N_O point defect close to the interface of amorphous Al<sub>2</sub>O<sub>3</sub> on amorphous InGa<sub>3</sub>Zn<sub>2</sub>O<sub>8</sub>, 0.7 Å deep in the a-Al<sub>2</sub>O<sub>3</sub> layer measured from interface 1, bonded to 3 Al by HSE06 hybrid DFT (remark: one site in one model; shallow levels aren't counted; includes a wider rearrangement of the stack; a more oxidized form may be more stable; a charge that is stable in HSE06 wasn't tried in r2SCAN) => stable charge with the Fermi level at the VBM of amorphous InGa3Zn2O8 5 e, stable charge with the Fermi level at the CBM of amorphous InGa3Zn2O8 -1 e